Simulation summary

SnSiGe₂C₄ in I2₁2₁2₁; LDA (remark: doubtful: it includes the strain energy of another functional's geometry); energy of mixing from SiGeC2 and SnGeC2 in the P-4m2 structure: 2.511 meV/atom